DFT results

Calculations on an In atom (neighbours O at 2.11, 2.12, 2.13, 2.24, 2.26 and 2.34 Å; nearest metal Zn at 2.94 Å; 2.69 Å from the defect) at interstitial H (charge +1; as a hydroxyl; nearest metals Zn at 2.5 Å, Zn at 2.5 Å, In at 2.7 Å, In at 2.7 Å and In at 2.8 Å) in amorphous In-Zn oxide (In:Zn = 5:1) with r2SCAN meta-GGA (remark: such values missed their lab check, which had only other elements; a learned potential made the glass) yield a ¹¹⁵In quadrupolar coupling constant C_Q of -154 MHz and an asymmetry parameter of the nuclear quadrupole interaction of 0.62.